* the aqueous cleavage of the Si-H bond of SiH-H on an edge of a ten-atom cage cut from silicon and capped with H, as on a (100) face (a cluster model of silicon) by HF2⁻, 3 further explicit waters, etchant at 1 mol/L, associative path: ωB97M-V/SMD//B3LYP-D4 (remark: this method missed its lab check) gas-phase electronic part of the Gibbs energy barrier at 25 °C -9.7 kJ/mol, continuum solvation part of the Gibbs energy barrier at 25 °C 46.9 kJ/mol, zero-point part of the Gibbs energy barrier at 25 °C -2.4 kJ/mol
* F⁻-mediated splitting of Si(OH)$_2$F-OSiH$_3$ (SiO$_2$ model cluster) at its Si–O bond under aqueous conditions, 4 additional explicit water molecules, 1 M etchant, associative mechanism: ωB97M-V/SMD//B3LYP-D4 (remark: this method missed its lab check) gas-phase electronic part of the Gibbs energy barrier at 25 °C 76.2 kJ/mol, continuum solvation part of the Gibbs energy barrier at 25 °C -6.2 kJ/mol, zero-point part of the Gibbs energy barrier at 25 °C -8.7 kJ/mol, thermal enthalpy part of the Gibbs energy barrier at 25 °C -1.3 kJ/mol, entropic (-TΔS) part of the Gibbs energy barrier at 25 °C 2.1 kJ/mol
* Si-H bond cleavage of cluster SiH(GeH$_3$)$_2$-H (SiGe model) by HF$_2$⁻(aq) with NH$_4$⁺(aq), 3 extra explicit H2O, [preassociated etchant] = 1 M, associative mechanism: ωB97M-V/SMD//B3LYP-D4 (remark: this method missed its lab check) gas-phase electronic part of the Gibbs energy barrier at 25 °C 44.7 kJ/mol, continuum solvation part of the Gibbs energy barrier at 25 °C -8.8 kJ/mol, zero-point part of the Gibbs energy barrier at 25 °C -0.9 kJ/mol, thermal enthalpy part of the Gibbs energy barrier at 25 °C 2.1 kJ/mol, entropic (-TΔS) part of the Gibbs energy barrier at 25 °C 46.4 kJ/mol
* the aqueous oxidation of the Si-Si bond of SiH2(OH)-SiF3 (a cluster model of silicon) by HO2⁻, 3 further explicit waters, etchant at 1 mol/L, multistep oxidation: ωB97M-V/SMD//B3LYP-D4 (remark: this method missed its lab check; counts from a minimum that may not be reached) gas-phase electronic part of the Gibbs energy barrier at 25 °C 111.6 kJ/mol, continuum solvation part of the Gibbs energy barrier at 25 °C -34.5 kJ/mol, zero-point part of the Gibbs energy barrier at 25 °C -14.0 kJ/mol, thermal enthalpy part of the Gibbs energy barrier at 25 °C -3.3 kJ/mol
* aqueous oxidation of the Ge-Si bond of GeH2-Si on an edge of a ten-atom cage cut from silicon and capped with H, as on a (100) face, with Si elsewhere (a cluster model of SiGe) by H2O2, 3 extra explicit H2O, [etchant] = 1 M, multistep oxidation pathway: ωB97M-V/SMD//B3LYP-D4 (remark: this method missed its lab check; ωB97M-V's barriers for Ge and SiGe are far above those from measured etch rates) gas-phase electronic part of the Gibbs energy barrier at 25 °C 66.6 kJ/mol, continuum solvation part of the Gibbs energy barrier at 25 °C 14.4 kJ/mol, zero-point part of the Gibbs energy barrier at 25 °C -4.0 kJ/mol, thermal enthalpy part of the Gibbs energy barrier at 25 °C 0.3 kJ/mol, entropic (-TΔS) part of the Gibbs energy barrier at 25 °C 55.2 kJ/mol
* the aqueous cleavage of the Ge-N bond of GeF3-NHGe(OH)3 (a cluster model of the oxidised surface of a nitride of Ge) by H3PO4, 3 further explicit waters, etchant at 1 mol/L, associative path: ωB97M-V/SMD//B3LYP-D4 (remark: this method missed its lab check) gas-phase electronic part of the Gibbs energy barrier at 25 °C 96.4 kJ/mol, continuum solvation part of the Gibbs energy barrier at 25 °C -31.6 kJ/mol, zero-point part of the Gibbs energy barrier at 25 °C -1.8 kJ/mol, thermal enthalpy part of the Gibbs energy barrier at 25 °C 0.7 kJ/mol, entropic (-TΔS) part of the Gibbs energy barrier at 25 °C -2.5 kJ/mol
* H$_3$PO$_4$-mediated Al–N bond scission in the AlN model cluster Al(NH$_2$)$_2$(NH$_3$)-NHAl(NH$_2$)$_2$(NH$_3$) in water, 3 added explicit waters, c(etchant) = 1 mol/L, via initial addition of the new group to the metal: ωB97M-V/SMD//B3LYP-D4 (remark: this method missed its lab check; the metal has fewer neighbors than in many solids, so may react far more easily than its film; the metal may hold too few waters; ωB97M-V's barriers on metals are below measured ones; forms with a further bridge, which can be much lower, were left out) gas-phase electronic part of the Gibbs energy barrier at 25 °C -75.7 kJ/mol, continuum solvation part of the Gibbs energy barrier at 25 °C 140.4 kJ/mol, zero-point part of the Gibbs energy barrier at 25 °C -5.9 kJ/mol, thermal enthalpy part of the Gibbs energy barrier at 25 °C -0.1 kJ/mol, entropic (-TΔS) part of the Gibbs energy barrier at 25 °C 0.2 kJ/mol
* H$_3$PO$_4$-aided aqueous reaction of water with the SiO$_2$ model cluster Si(OH)$_3$-OSi(OSiH$_3$)$_3$ that breaks the Si–O bond, 3 additional explicit water molecules, 1 M etchant, associative mechanism: ωB97M-V/SMD//B3LYP-D4 (remark: this method missed its lab check) gas-phase electronic part of the Gibbs energy barrier at 25 °C -52.5 kJ/mol, continuum solvation part of the Gibbs energy barrier at 25 °C 58.1 kJ/mol, zero-point part of the Gibbs energy barrier at 25 °C -2.2 kJ/mol, thermal enthalpy part of the Gibbs energy barrier at 25 °C -4.0 kJ/mol, entropic (-TΔS) part of the Gibbs energy barrier at 25 °C 68.7 kJ/mol
* H2O, assisted by NH$_3$, cleaving the Si-Si bond of SiH(OH)-Si in water on an edge of a ten-atom silicon cluster capped with H modelling a (100) surface, 3 additional explicit water molecules, 1 M etchant, direct pathway without adduct formation: ωB97M-V/SMD//B3LYP-D4 (remark: this method missed its lab check) gas-phase electronic part of the Gibbs energy barrier at 25 °C -11.7 kJ/mol, continuum solvation part of the Gibbs energy barrier at 25 °C 0.3 kJ/mol, zero-point part of the Gibbs energy barrier at 25 °C 2.0 kJ/mol, thermal enthalpy part of the Gibbs energy barrier at 25 °C -0.6 kJ/mol, entropic (-TΔS) part of the Gibbs energy barrier at 25 °C 57.3 kJ/mol
* the aqueous oxidation of the Si-H bond of Si(OH)3-H by ClO⁻, 3 further explicit waters, etchant at 1 mol/L, multistep oxidation: ωB97M-V/SMD//B3LYP-D4 (remark: this method missed its lab check; only the oxidant's O transfer was searched, and its Cl transfer may be much faster) gas-phase electronic part of the Gibbs energy barrier at 25 °C -61.6 kJ/mol, continuum solvation part of the Gibbs energy barrier at 25 °C 61.0 kJ/mol, zero-point part of the Gibbs energy barrier at 25 °C 14.4 kJ/mol, thermal enthalpy part of the Gibbs energy barrier at 25 °C -5.2 kJ/mol, entropic (-TΔS) part of the Gibbs energy barrier at 25 °C 63.9 kJ/mol
* HF-mediated Ga–As bond scission in the GaAs model cluster Ga(OH)$_2$(H$_2$O)-AsH$_2$ in water, 2 added explicit waters, c(etchant) = 1 mol/L, via initial addition of the new group to the metal: ωB97M-V/SMD//B3LYP-D4 (remark: this method missed its lab check; the metal has fewer neighbors than in many solids, so may react far more easily than its film; the metal may hold too few waters; ωB97M-V's barriers on metals are below measured ones) gas-phase electronic part of the Gibbs energy barrier at 25 °C 122.3 kJ/mol, continuum solvation part of the Gibbs energy barrier at 25 °C -34.7 kJ/mol, zero-point part of the Gibbs energy barrier at 25 °C -12.6 kJ/mol, thermal enthalpy part of the Gibbs energy barrier at 25 °C -2.9 kJ/mol, entropic (-TΔS) part of the Gibbs energy barrier at 25 °C 6.9 kJ/mol
* aqueous-phase Si-N cleavage by HF + AcOH in Si(NH$_2$)$_2$(OH)-NHSiH$_3$ (SiN cluster model), 3 extra explicit H2O, [preassociated etchant] = 1 M, associative mechanism: ωB97M-V/SMD//B3LYP-D4 (remark: this method missed its lab check; probably overstates the barrier, as another protonated group would leave first; ωB97M-V's Si-N barriers are far below those from measured etch rates) gas-phase electronic part of the Gibbs energy barrier at 25 °C 40.1 kJ/mol, continuum solvation part of the Gibbs energy barrier at 25 °C -9.7 kJ/mol, zero-point part of the Gibbs energy barrier at 25 °C -11.0 kJ/mol, thermal enthalpy part of the Gibbs energy barrier at 25 °C -4.3 kJ/mol, entropic (-TΔS) part of the Gibbs energy barrier at 25 °C 10.8 kJ/mol